Compound & Case & Method & Remark & D_0 [eV] \\
\hline
gas-phase dissociation Al(nPr)Cl2 → AlCl2 + nPr & - & CCSD(T)//ωB97X-D3(BJ) & not checked against measurements & 3.40 \\
the gas-phase dissociation HfCl3(acac) → HfCl3 + acac & acac: acetylacetonato & PBE0-D3(BJ)//ωB97X-D3(BJ) & not checked against measurements & 5.46 \\
gas-phase bond fission of RuOI yielding RuI + O & - & PBE0-D3(BJ)//ωB97X-D3(BJ) & not checked against measurements; a ground state's spin is unsure & 4.64 \\
gas-phase dissociation PCl2(OtBu) → PCl2 + OtBu & - & B2GP-PLYP-D3(BJ)//ωB97X-D3(BJ) & not checked against measurements & 3.72 \\
gas-phase dissociation AuMe(N2) → AuMe + N2 & - & B2GP-PLYP-D3(BJ)//ωB97X-D3(BJ) & not checked against measurements & 0.63 \\
gas-phase dissociation AlMe2(NiPr2) → AlMe(NiPr2) + CH3 & - & PBE0-D3(BJ)//ωB97X-D3(BJ) & not checked against measurements & 3.40 \\
the gas-phase dissociation SiF2(OSiMe3) → SiF(OSiMe3) + F & - & B2GP-PLYP-D3(BJ)//ωB97X-D3(BJ) & not checked against measurements & 4.59 \\
gas-phase bond fission of PtH2 yielding PtH + H & - & ωB97M-V//ωB97X-D3(BJ) & not checked against measurements; includes a large, rough spin-orbit shift & 2.86 \\
dissociation of gaseous Nb(SH)3 into Nb(SH)2 and SH & - & ωB97M-V//ωB97X-D3(BJ) & not checked against measurements; the neutral has a lower form & 3.51 \\
gas-phase dissociation BMeF → BMe + F & - & ωB97M-V//ωB97X-D3(BJ) & not checked against measurements & 5.88 \\
gas-phase bond fission of SnH2F yielding SnHF + H & - & r2SCAN-D4//ωB97X-D3(BJ) & not checked against measurements & 1.64 \\
gas-phase dissociation ReO2Me → Re(O)Me + O & - & CCSD(T)//ωB97X-D3(BJ) & not checked against measurements; some of this molecule's thresholds have a large triples correction & 6.90 \\
gas-phase bond fission of GaCl3(AsH3) yielding GaCl2(AsH3) + Cl & - & B2GP-PLYP-D3(BJ)//ωB97X-D3(BJ) & not checked against measurements & 4.33 \\
gas-phase dissociation SbMe2(NCO) → SbMe(NCO) + CH3 & - & ωB97M-V//ωB97X-D3(BJ) & not checked against measurements & 2.53 \\
gas-phase bond fission of FeH2(CO)2 yielding FeH(CO)2 + H & - & r2SCAN-D4//ωB97X-D3(BJ) & not checked against measurements; a ground state's spin is unsure & 2.69 \\
gas-phase dissociation SnH2(NCMe) → SnH2 + MeCN & NCMe: acetonitrile & PBE0-D3(BJ)//ωB97X-D3(BJ) & not checked against measurements & 0.63 \\